formula	space group	case	functional	remark	result
Ni_i in amorphous La₂Si₂O₇	-	charge +1, mean over cells' lowest sites	r2SCAN meta-GGA	a learned potential made the glass	Bader charge of Ni 0.69 e; net spin moment 1 μB
extra nickel atom in organosilicate glass (SiCOH) with one methyl group per three Si	-	charge 0, mean over cells	r2SCAN meta-GGA	the glass is a bond-switching model	Bader charge of Ni (at the transition state of migration) 0.23 e; net spin moment (at the transition state of migration) 0.0 μB; distance from Ni to its nearest atom (at the transition state of migration) 1.73 Å; strain energy of the glass (at the transition state of migration) 0.40 eV
Ni atom occupying an W site in amorphous Ni₅₅W₄₅	-	mean over sites	r2SCAN meta-GGA	a learned potential made the glass	Bader charge of Ni -0.33 e; Bader volume of Ni 12.0 Å³; magnetic moment of Ni 0 μB; distance from Ni to its nearest atom 2.44 Å
RhAl	Pm-3m	Ni on Al's site at the antiphase boundary on (110), with a shift of 1/2[1-11], after sliding sideways from the ideal structure	r2SCAN meta-GGA	-	Bader charge of Ni (on the site nearest the fault plane) 0.08 e; distance from Ni to its nearest atom (on the site nearest the fault plane) 2.529 Å; Bader charge of Ni (far from the fault) 0.16 e; distance from Ni to its nearest atom (far from the fault) 2.596 Å; relaxation volume (far from the fault) -2.0 Å³
Ni_i in amorphous Y₂Si₂O₇	-	charge 0, mean over cells	r2SCAN meta-GGA	a learned potential made the glass	Bader charge of Ni (at the start of migration) 0.14 e; net spin moment (at the start of migration) 0.0 μB; distance from Ni to its nearest atom (at the start of migration) 1.88 Å; strain energy of the glass (at the start of migration) 3.55 eV
an extra Ni atom in amorphous Al2SiO5	-	charge 0, mean over cells	r2SCAN meta-GGA	a learned potential made the glass	Bader charge of Ni (at the transition state of migration) 0.12 e; net spin moment (at the transition state of migration) 0.0 μB; distance from Ni to its nearest atom (at the transition state of migration) 1.90 Å; strain energy of the glass (at the transition state of migration) 1.10 eV
Ni_i in amorphous Ta₃N₅	-	charge 0, mean over cells	r2SCAN meta-GGA	a learned potential made the glass; charge or spin leaves the guest in some cells; an electronic state is unsure	Bader charge of Ni (at the start of migration) 0.57 e; net spin moment (at the start of migration) 0.0 μB; distance from Ni to its nearest atom (at the start of migration) 1.94 Å; strain energy of the glass (at the start of migration) 0.95 eV